Calculated properties

Ni2Au3CuSn6 (P-3m1) by AM05 -> electronic DOS in a window of about ±0.4 eV centered on the Fermi energy 0.400 states/eV per atom
Nb5Si2P (Fmmm), point defect Sb_{P}, 1 out of 4 by r2SCAN+SOC -> electronic DOS in a window of about ±0.4 eV centered on the Fermi energy 0.496 states/eV per atom
CaRu4Sn6 (I-42m) by DFT-PBEsol -> electronic DOS in a window of about ±0.4 eV centered on the Fermi energy 0.697 states/eV per atom
Ti5GaSi2 (I4/mcm), neutral point defect Ga_{Ti} (11-fold site), 32-atom supercell by DFT-PBEsol -> electronic DOS in a window of about ±0.4 eV centered on the Fermi energy 1.004 states/eV per atom